ErRh3Si2 [Imma], (011) surface, ending in half a plane of Rh over Er by DFT-r2SCAN => surface energy 2.10 J/m²
PdAg$_2$F$_4$(101) surface [I4/mmm], top layer AgF$_2$, then Pd by DFT-r2SCAN => surface energy 0.25 J/m²
Pt$_2$Ho(110) surface [Fd$\bar{3}$m], top layer a half layer of Pt, then HoPt by DFT-r2SCAN => surface energy 1.53 J/m²
Mg$_2$SiSe$_4$(100) surface [Pnma], top layer Mg, then 2 Se by DFT-r2SCAN => surface energy 0.33 J/m²
MgSe$_2$O$_5$(110) surface [Pbcn], top layer O, then Mg by DFT-r2SCAN => surface energy 0.51 J/m²
HoMn2Ge2 [I4/mmm], (101)-oriented surface, Ge-terminated, with Mn beneath by DFT-r2SCAN => surface energy 1.40 J/m²
Cu2SiTe3 [Cc], (010) surface, ending in half a plane of Cu2Te2 over CuSiTe2 by r2SCAN+rVV10 => surface energy 0.65 J/m²
Y3Rh [Pnma], (001) surface, ending in Rh over Y by DFT-r2SCAN => surface energy 1.17 J/m²